Calculated properties

wurtzite GaN co-doped with Li (16.7% of cation sites) and Ta (16.7% of cation sites), cell and ions relaxed to zero stress, one Ga32Li8Ta8N48 SQS cell, single ferroelectric domain by LDA (remark: the same calculation in r2SCAN+rVV10 missed its lab check; the gap is narrow, which makes responses unsure; functionals disagree widely) -> piezoelectric constant d33 12.4 pm/V, piezoelectric constant d33,f of a clamped film (along c) 8.42 pm/V
ZrO2:(Sr,Nb) in the polar Pca2₁ phase, on 6.25% and 12.5% of cation sites respectively, fully relaxed, one Zr26Nb4Sr2O64 special quasirandom structure (SQS), single-domain, x_1 along the long axis and x_3 along P, with P referenced to fluorite by LDA (remark: not checked against measurements) -> piezoelectric constant d33 -1.9 pm/V, piezoelectric constant d31 -1.4 pm/V, piezoelectric constant d32 -4.5 pm/V, piezoelectric constant d15 -0.5 pm/V, piezoelectric constant d24 14.5 pm/V, piezoelectric constant d33,f of a clamped film (along c) -3.83 pm/V
polar Pca2₁ phase of Hf0.25Zr0.75O2 with 12.5 cat.% Al and compensating vacancies on 3.12% of O sites, fully relaxed, one Zr21Hf7Al4O62 special quasirandom structure (SQS), single-domain, x_1 along the long axis and x_3 along P, with P referenced to fluorite by LDA (remark: not checked against measurements; a more distorted form of the stress-free polar phase is lower; functionals disagree widely) -> piezoelectric constant d33 -5.5 pm/V, piezoelectric constant d33,f of a clamped film (along c) -5.84 pm/V
polar orthorhombic (Pca21) ZrO2 with S on 1.56% of the anion sites, fully relaxed Zr32O63S supercell, single-domain, x_1 along the long axis and x_3 along P, with P referenced to fluorite by PBEsol (remark: not checked against measurements) -> piezoelectric constant d33 -2.9 pm/V, piezoelectric constant d31 -2.1 pm/V, piezoelectric constant d32 -3.2 pm/V, piezoelectric constant d15 -3.1 pm/V, piezoelectric constant d24 10.0 pm/V, piezoelectric constant d33,f of a clamped film (along c) -4.64 pm/V
wurtzite GaN co-doped with Zn (12.5% of cation sites) and Ge (12.5% of cation sites), cell and ions relaxed to zero stress, one Ga36Zn6Ge6N48 SQS cell, single ferroelectric domain by r²SCAN+rVV10 (remark: this method missed its lab check) -> piezoelectric constant d33 2.6 pm/V, piezoelectric constant d31 -1.4 pm/V, piezoelectric constant d15 -3.3 pm/V, piezoelectric constant d33,f of a clamped film (along c) 1.90 pm/V